r2SCAN meta-GGA predicts that IrCo₂Al₄(0001) surface [R3̄m, no. 166] (19.4 Å film) has a mean distance to the nearest neighbour of 2.434 Å, a distance between the film's outermost nuclei of 17.91 Å and a shortest distance between two atoms of 2.377 Å.

r2SCAN meta-GGA gives ramsdellite-type TiO₂(100) surface (9.4 Å film) a mean distance to the nearest neighbour of 1.844 Å, a distance between the film's outermost nuclei of 8.921 Å and a shortest distance between two atoms of 1.827 Å.

DFT (PBEsol) predicts that double perovskite La₂CoPtO₆(010) surface (8.7 Å film) has a mean distance to the nearest neighbour of 2.026 Å, a distance between the film's outermost nuclei of 7.835 Å and a shortest distance between two atoms of 1.759 Å.

DFT (PBEsol) predicts that the (110) surface of MnRu5Al4 [P4/mmm] (8.4 Å film) has a mean distance to the nearest neighbour of 2.531 Å, a distance between the film's outermost nuclei of 6.411 Å and a shortest distance between two atoms of 2.463 Å.

HSE06 hybrid DFT predicts that the (110) surface of RbKCdO2 [I4mm] (5.6 Å film) has a mean distance to the nearest neighbour of 2.268 Å, a distance between the film's outermost nuclei of 3.075 Å and a shortest distance between two atoms of 1.974 Å.

HSE06 hybrid DFT gives CsAcSSe(112̄0) surface [R3m, no. 160] (6.7 Å film) a mean distance to the nearest neighbour of 3.033 Å, a distance between the film's outermost nuclei of 5.137 Å and a shortest distance between two atoms of 2.799 Å.

HSE06 hybrid DFT gives the (010) surface plane of imiterite (Ag₂HgS₂) (7.9 Å film) a mean distance to the nearest neighbour of 2.457 Å, a distance between the film's outermost nuclei of 6.274 Å and a shortest distance between two atoms of 2.383 Å.

HSE06 hybrid DFT predicts that Ca₂SiS₄(010) surface [Fddd, no. 70] (11.9 Å film) has a mean distance to the nearest neighbour of 2.309 Å, a distance between the film's outermost nuclei of 11.65 Å and a shortest distance between two atoms of 2.113 Å.

HSE06 hybrid DFT gives CdZn₄Se₂Te₃(010) surface [Cm, no. 8] (8.5 Å film) a mean distance to the nearest neighbour of 2.521 Å, a distance between the film's outermost nuclei of 7.157 Å and a shortest distance between two atoms of 2.401 Å.

r2SCAN meta-GGA gives Sc₂SbBi(100) surface [Pbcm, no. 57] (8.3 Å film) a mean distance to the nearest neighbour of 2.890 Å, a distance between the film's outermost nuclei of 6.660 Å and a shortest distance between two atoms of 2.836 Å.

r2SCAN meta-GGA predicts that the (100) surface of Pb3Sn2SSe4 [I4/mmm] (6.4 Å film) has a mean distance to the nearest neighbour of 2.795 Å, a distance between the film's outermost nuclei of 4.226 Å and a shortest distance between two atoms of 2.638 Å.

r2SCAN meta-GGA predicts that Zr₄CN₃(110) surface [P4/mmm, no. 123] (4.6 Å film) has a mean distance to the nearest neighbour of 2.216 Å, a distance between the film's outermost nuclei of 2.430 Å and a shortest distance between two atoms of 2.162 Å.

r2SCAN meta-GGA gives orthorhombic YNiO₃(100) surface (11.0 Å film) a mean distance to the nearest neighbour of 1.960 Å, a distance between the film's outermost nuclei of 10.05 Å and a shortest distance between two atoms of 1.832 Å.

r²SCAN+D3(BJ) predicts that a sheet of Ag2RhBr6 [P-31m] (2 layers) has a mean distance to the nearest neighbour of 2.557 Å, a height between the outermost atoms of 8.913 Å and a mean spacing of the layers of 5.996 Å.

r2SCAN meta-GGA predicts that ZrAu(100) surface [P4/nmm, no. 129] (12.3 Å film) has a mean distance to the nearest neighbour of 2.816 Å, a distance between the film's outermost nuclei of 10.52 Å and a shortest distance between two atoms of 2.763 Å.

r2SCAN meta-GGA gives Sc₆Se₅S(010) surface [C2/m, no. 12] (5.7 Å film) a mean distance to the nearest neighbour of 2.572 Å, a distance between the film's outermost nuclei of 3.995 Å and a shortest distance between two atoms of 2.429 Å.

DFT (PBEsol) predicts that a (110) film of BaVS3 (about 11 Å thick, with Se for the outermost S) has a mean distance to the nearest neighbour of 2.445 Å, a height between the outermost atoms of 9.967 Å and a distance from a replaced site to the nearest atom of the rest of the film of 2.345 Å.

r2SCAN meta-GGA gives the (010) surface of Hg2ZnSeTe2 [Cm] (4.4 Å film) a mean distance to the nearest neighbour of 2.541 Å, a distance between the film's outermost nuclei of 2.873 Å and a shortest distance between two atoms of 2.400 Å.

r2SCAN meta-GGA gives the (001) surface of La2Rh2Zn [C2/c] (7.7 Å film) a mean distance to the nearest neighbour of 2.518 Å, a distance between the film's outermost nuclei of 6.652 Å and a shortest distance between two atoms of 2.435 Å.

r2SCAN meta-GGA gives CoNi₂Ga₆(101̄0) surface [P3̄m1, no. 164] (13.8 Å film) a mean distance to the nearest neighbour of 2.387 Å, a distance between the film's outermost nuclei of 12.55 Å and a shortest distance between two atoms of 2.322 Å.

DFT (PBEsol) gives Np₂Rh₂In(100) surface [P4/mbm, no. 127] (11.2 Å film) a mean distance to the nearest neighbour of 2.734 Å, a distance between the film's outermost nuclei of 9.651 Å and a shortest distance between two atoms of 2.697 Å.

r2SCAN meta-GGA predicts that the (001) surface of RuIr [Pmma] (14.1 Å film) has a mean distance to the nearest neighbour of 2.637 Å, a distance between the film's outermost nuclei of 12.28 Å and a shortest distance between two atoms of 2.602 Å.

r2SCAN meta-GGA gives NiHfAs₂(001) surface [Pnma, no. 62] (19.4 Å film) a mean distance to the nearest neighbour of 2.450 Å, a distance between the film's outermost nuclei of 18.48 Å and a shortest distance between two atoms of 2.353 Å.

r2SCAN meta-GGA gives Y₂Pd₆B(0001) surface [R3̄m, no. 166] (18.5 Å film) a mean distance to the nearest neighbour of 2.309 Å, a distance between the film's outermost nuclei of 16.58 Å and a shortest distance between two atoms of 2.101 Å.

HSE06 hybrid DFT gives YAlCO(112̄0) surface [R3̄m, no. 166] (5.2 Å film) a mean distance to the nearest neighbour of 1.965 Å, a distance between the film's outermost nuclei of 3.468 Å and a shortest distance between two atoms of 1.733 Å.

r2SCAN meta-GGA predicts that TaNi₄Ga(010) surface [C2/m, no. 12] (3.9 Å film) has a mean distance to the nearest neighbour of 2.514 Å, a distance between the film's outermost nuclei of 2.511 Å and a shortest distance between two atoms of 2.510 Å.

r2SCAN meta-GGA gives RhNiP(100) surface [P4/nmm, no. 129] (6.9 Å film) a mean distance to the nearest neighbour of 2.244 Å, a distance between the film's outermost nuclei of 5.281 Å and a shortest distance between two atoms of 2.213 Å.

DFT (PBEsol) predicts that a (010) surface slab of PdZn₅ (about 12 Å thick, with In for the outermost Zn) has a mean distance to the nearest neighbour of 2.748 Å, a height between the outermost atoms of 12.91 Å and a distance from a replaced site to the nearest atom of the rest of the film of 2.806 Å.

DFT (PBEsol) gives LiVF₄(010) surface [Cmmm, no. 65] (10.0 Å film) a mean distance to the nearest neighbour of 1.932 Å, a distance between the film's outermost nuclei of 9.235 Å and a shortest distance between two atoms of 1.885 Å.

HSE06 hybrid DFT predicts that AgHg₂AlSe₄(100) surface [I4̄2m, no. 121] (9.0 Å film) has a mean distance to the nearest neighbour of 2.445 Å, a distance between the film's outermost nuclei of 9.343 Å and a shortest distance between two atoms of 2.361 Å.

DFT (PBEsol) gives a (101̄0) surface slab of IrPt₂ (about 12 Å thick ({211} on the underlying cubic axes), with Pd for the outermost Pt) a mean distance to the nearest neighbour of 2.667 Å, a height between the outermost atoms of 10.99 Å and a distance from a replaced site to the nearest atom of the rest of the film of 2.667 Å.

HSE06+D3 gives a two-dimensional crystal of Zr₃TiS₈ [R3̄m, no. 166] (1 layer) a mean distance to the nearest neighbour of 2.486 Å, a height between the outermost atoms of 2.924 Å and a lattice constant a of 7.206 Å.